Simulation summary

1. InBN$_2$ (1 1 0) (I$\bar{4}$2d), thickness t = 7.9 Å: HSEsol electron affinity 3.78 eV
2. Zr3N2S (P63/mmc), neutral N interstitial, 48-atom cell: DFT-LDA density of states within about 0.4 eV of the Fermi energy 0.342 states/eV per atom
3. scandium sesquitelluride (Sc$_2$Te$_3$) (P2$_1$/m), (0 1 0)-oriented surface, thickness t = 6.1 Å: DFT-LDA ionization energy 5.41 eV
4. Al$_6$P$_2$As$_3$Sb (P3m1), tellurium dopant on an arsenic site ($\mathrm{Te_{As}}$) (site 3 of 3), 1/12 substitution: hybrid DFT (HSE06) ΔE$_{sub}$ 1.48 eV
5. CdHgZn$_2$Se$_4$ (Pm), aluminum dopant on a mercury site ($\mathrm{Al_{Hg}}$), 1/4 substitution: r2SCAN+D3(BJ)-ATM calculated maximum bandgap in the neighbourhood of the Fermi energy 0.977 eV, calculated gap between the highest occupied and lowest unoccupied levels 0.000 eV
6. CaRhN (1 1 0) (P4/mmm), thickness t = 10.1 Å: hybrid DFT (HSE06) (remark: doubtful: it includes the strain energy of another functional's geometry) surface formation energy 0.76 J/m²
7. Hg$_2$Zn$_4$SSe$_5$ (Cm): HSE12 calculated energy band gap 1.67 eV
8. Cu$_6$TaVTe$_8$ (P$\bar{4}$m2), neutral tellurium-on-copper antisite ($\mathrm{Te_{Cu}}$) (site 1 of 3), 32-atom supercell, referenced to the pure elements: vdW-DF-C09 (remark: doubtful: it includes the strain energy of another functional's geometry) defect formation energy 2.43 eV